First-principles data

According to DFT (r2SCAN), a Zn atom (bonded to 4 O; 3.60 Å from the defect) at interstitial H (charge -1; as H on metal; nearest metals Zn at 1.6 Å, Zn at 1.8 Å, In at 2.7 Å, Zn at 3.2 Å and Zn at 3.6 Å) in InGaZnO4 (amorphous, quench rate = 270 K/ps) (remark: such values missed their lab check; a learned potential made the glass; the structure isn't a minimum in HSE06; usually not the lowest form at this charge) has a ⁶⁷Zn quadrupolar coupling constant C_Q of -15.7 MHz and an electric-field-gradient (EFG) asymmetry η of 0.32.